Simulation summary

According to r²SCAN, monoclinic Pd13Ga5 intermetallic (C2/m, No. 12) has a resistivity times mean free path along worst axis of 31.7 ×10⁻¹⁶ Ω m².

At the r²SCAN level, hexagonal LaMgZn intermetallic (P-6m2, No. 187) shows a resistivity times mean free path along worst axis of 21.1 ×10⁻¹⁶ Ω m².

According to r²SCAN, rhombohedral BaPdAuZn intermetallic (R3m, No. 160) has a resistivity times mean free path along worst axis of 47.1 ×10⁻¹⁶ Ω m².

According to r²SCAN, LiAg3Ir2O6 (C2/m) has a resistivity times mean free path along worst axis of 102 ×10⁻¹⁶ Ω m² and a spin polarisation of current of -100 %.

At the r²SCAN level, Sc4Ru3Sn (R-3m) shows a resistivity times mean free path along worst axis of 18.9 ×10⁻¹⁶ Ω m².

According to r²SCAN, hexagonal Y3Mg3PdCuAu (P-6, No. 174) has a resistivity times mean free path along worst axis of 20.0 ×10⁻¹⁶ Ω m².

According to r2SCAN+rVV10, tetragonal Ba2ZnBi5 intermetallic (I4mm, No. 107) has a resistivity times mean free path along worst axis of 29.9 ×10⁻¹⁶ Ω m².

At the r²SCAN level, orthorhombic Sc11Ir4Al9 intermetallic (Cmmm, No. 65) shows a resistivity times mean free path along worst axis of 47.6 ×10⁻¹⁶ Ω m².

At the r²SCAN level, tetragonal lanthanum zinc indium silicide (La2Zn4InSi3) (P-4m2, No. 115) shows a resistivity times mean free path along worst axis of 37.6 ×10⁻¹⁶ Ω m².

According to r²SCAN, tetragonal barium iridium gallium silicide (BaIr2GaSi) (P4/nmm, No. 129) has a resistivity times mean free path along worst axis of 25.0 ×10⁻¹⁶ Ω m².

According to r²SCAN, tetragonal Ti8Cu3Zn intermetallic (P4/mmm, No. 123) has a resistivity times mean free path along worst axis of 51.9 ×10⁻¹⁶ Ω m².

According to r²SCAN, Mg2PtBi (P4/mmm) has a resistivity times mean free path along worst axis of 13.0 ×10⁻¹⁶ Ω m².